{"formula": "BaPbSSe", "sg": "R3m", "xc": "PET-OMAD-S (machine-learned potential)", "K0 [GPa]": 45}
{"formula": "fluorite-type PtGa2", "case": "uniaxially strained by +2% along [001]", "xc": "HSE06", "lowest q = 0 optical phonon frequency ν_opt (minus sign if imaginary) [cm^-1]": 160.7}
{"formula": "RuGa2Al6", "sg": "P-62m", "xc": "PBEsol", "cell volume per atom [Å³ per atom]": 16}
{"formula": "ZrSn3S3Se5", "sg": "P3m1", "case": "fixed TiSn3S3Se5 cell", "xc": "rVV10", "remark": "without LO-TO splitting", "maximum zone-center phonon frequency (no LO-TO splitting) [cm^-1]": 307}
{"formula": "ZrCu6Al", "sg": "P4/mmm", "xc": "r²SCAN", "calculated density [g/cm³]": 7.764, "average nearest-neighbor distance [angstrom]": 2.566, "⟨d⟩ from the Cu site to its 12 NNs [angstrom]": 2.680}
{"formula": "LaPdGa", "sg": "P-6m2", "xc": "BEEF-vdW", "cell volume per atom [Å³ per atom]": 23}
{"formula": "MgYIn2O", "sg": "P4/mmm", "xc": "r²SCAN", "calculated density [g/cm³]": 5.437, "average nearest-neighbor distance [angstrom]": 2.554, "mean Y–neighbor distance (2 nearest neighbors) [angstrom]": 2.244, "mean In–neighbor distance (2 nearest neighbors) [angstrom]": 2.471}
{"formula": "LaZnCd", "sg": "P6_3/mmc", "xc": "LDA+SOC", "remark": "doubtful: it includes the strain energy of another functional's geometry", "mixing energy relative to LaCd2 and LaZn2 in the P6/mmm structure [meV/atom]": 27.05}
{"formula": "Co2PdSn4", "sg": "R-3m", "case": "+2.25% biaxial strain in the (0001) plane", "xc": "HSE06", "mean density of states in a window of roughly ±0.2 eV centred on EF [states/eV per atom]": 0.443, "E_strained − E_unstrained [meV/atom]": 11.25, "direction-averaged in-plane stress σip (positive for tension) [GPa]": 4.063}
{"formula": "LiRuF6", "sg": "P312", "xc": "PBEsol", "remark": "without LO-TO splitting", "maximum zone-center phonon frequency (no LO-TO splitting) [cm^-1]": 641}
{"formula": "PtAlSi", "sg": "P4/nmm", "xc": "SevenNet-0 (machine-learned potential)", "lowest q = 0 optical phonon frequency ν_opt (minus sign if imaginary) [cm^-1]": 82.57}
{"formula": "RbZnGaBr6", "sg": "P312", "xc": "HSE06", "E_form [eV per atom]": -1.2}
{"formula": "InAl3As3Bi", "sg": "P3m1", "xc": "PBEsol", "second-order elastic constant C44 [GPa]": 23.13, "νH": 0.296, "longitudinal acoustic velocity (polycrystalline average) [km/s]": 4.356, "isotropic aggregate VS [km/s]": 2.343, "Debye temperature from elastic constants [K]": 262.1}
{"formula": "ordered Sc0.25In0.25Al0.5N", "sg": "C2/m", "case": "pressure: 6 GPa", "xc": "r²SCAN", "remark": "without LO-TO splitting", "maximum zone-center phonon frequency (no LO-TO splitting) [cm^-1]": 697}
{"formula": "strontium metasilicate", "sg": "Pm-3m", "case": "pressure: 5 GPa", "xc": "DD-r2SCANH", "calculated energy band gap [eV]": 6.6}
{"formula": "BaAgCl6", "sg": "R-3m", "xc": "PET-MAD-S 1.6 (machine-learned potential)", "polycrystalline shear modulus in the Voigt-Reuss-Hill approximation [GPa]": 12.88, "VRH Young's modulus [GPa]": 33.63, "second-order elastic constant C11 [GPa]": 35.31, "second-order elastic constant C12 [GPa]": 18.48, "second-order elastic constant C13 [GPa]": 25.05, "second-order elastic constant C33 [GPa]": 70.00}
{"formula": "zinc silicon nitride", "sg": "R-3m", "case": "uniaxially strained by +1% along [0001]", "xc": "r²SCAN", "E_strained − E_unstrained [meV/atom]": 1.371, "axial stress under uniaxial loading (tensile positive) [GPa]": 5.048}
{"formula": "Mo2AsP", "sg": "Pmc21", "xc": "mBEEF", "calculated energy band gap [eV]": 0.0}
{"formula": "Zn2AuCu", "sg": "P4/mmm", "xc": "PBEsol", "remark": "without LO-TO splitting", "maximum zone-center phonon frequency (no LO-TO splitting) [cm^-1]": 195}
{"formula": "CuZnScSe3", "sg": "Cm", "case": "on the lattice of CuZnGaSe3", "xc": "MS2", "calculated energy band gap [eV]": 1.4}
{"formula": "CsMgBeF5", "sg": "P1", "xc": "HSE06", "lowest q = 0 optical phonon frequency ν_opt (minus sign if imaginary) [cm^-1]": 31.69}
{"formula": "Pb3ZnS2Se2", "sg": "R3m", "xc": "SevenNet-0 (machine-learned potential)", "lowest q = 0 optical phonon frequency ν_opt (minus sign if imaginary) [cm^-1]": -32.62}
{"formula": "ordered Cs0.25K0.25Rb0.5MgSb", "sg": "I4mm", "xc": "LDA", "E_form [eV per atom]": -0.7}
{"formula": "AgCu5", "sg": "P-62m", "xc": "PBEsol", "cell volume per atom [Å³ per atom]": 12}
{"formula": "fluorite-type purple gold", "case": "-1.5% (111) biaxial strain", "xc": "PBEsol", "mean density of states in a window of roughly ±0.2 eV centred on EF [states/eV per atom]": 0.299, "Fermi-surface average of vF [10⁵ m/s]": 10.74, "E_strained − E_unstrained [meV/atom]": 4.403, "direction-averaged in-plane stress σip (positive for tension) [GPa]": -2.683}
{"formula": "ordered In0.5Al0.5Sb0.25As0.75", "sg": "Cm", "xc": "PET-OMat-S+D3(BJ) (machine-learned potential)", "cell volume per atom [Å³ per atom]": 27}
{"formula": "ordered LaIn0.5Ga1.5Al2", "sg": "Amm2", "xc": "rMS-RPBEl", "cell volume per atom [Å³ per atom]": 21}
{"formula": "ScKF4", "sg": "P4/mmm", "xc": "rev-vdW-DF2", "remark": "doubtful", "electron band mass [mₑ]": 3.25}
{"formula": "Zr4NiCu", "sg": "Cmmm", "case": "on the lattice of Zr4PdCu", "xc": "AM05", "mean density of states in a window of roughly ±0.2 eV centred on EF [states/eV per atom]": 0.823}
{"formula": "ordered CSi1.5Ge2.5", "sg": "R3m", "xc": "r²SCAN", "lowest q = 0 optical phonon frequency ν_opt (minus sign if imaginary) [cm^-1]": 65.32}
{"formula": "Mg2Hg4Se3S3", "sg": "P1", "xc": "r²SCAN", "cell volume per atom [Å³ per atom]": 27}
{"formula": "Cu2ZnI3Cl", "sg": "Cm", "xc": "PET-OMat-S+D3(BJ) (machine-learned potential)", "cell volume per atom [Å³ per atom]": 28}